We ran r²SCAN + T-matrix on a Cl atom occupying an As lattice site in GaAs (gallium monoarsenide) (charge-neutral defect, Cl displaced from the lattice site after relaxation) (remark: not checked against measurements; rough, as an atom is too loosely held to be harmonic) and found that its ν_res, lowest resonant scattering frequency of phonons, sharp or broad, from phase shifts is 1.1 THz.

We ran HSE06-D3(BJ) on r²SCAN+rVV10 geometries on one S atom on free-standing monolayer h-BN with a four-atom hole (one B and its three neighbours) (remark: barely checked against measurements) and found that its E(host) + E(free atom) − E(host + atom) at the lowest-energy site is 5.61 eV and its energy of the deepest site relative to adsorption on the pristine sheet is -4.83 eV.

We ran optB88-vdW//rev-vdW-DF2 on the reaction Ir(EtCp)(cod)* → Ir(EtCp)* + cod* on Ir(211) precovered with 7.7 O per nm² (1.82 nm² cell, cod: 1,5-cyclooctadiene) (remark: the same calculation in rev-vdW-DF2 missed its lab check on clean surfaces' barriers) and found that its activation barrier relative to the adsorbed reactant is 1.18 eV.

When a H–Te defect pair (Hᵢ–Te_{P}) in GaP (gallium monophosphide) (ground-state configuration in each charge state) is calculated with DD-r²SCAN (remark: not checked against measurements), the one third of the trace of the isotropic elastic dipole tensor, Tr(P)/3, in the 0 charge state (positive if the defect expands the lattice) is 10.2 eV.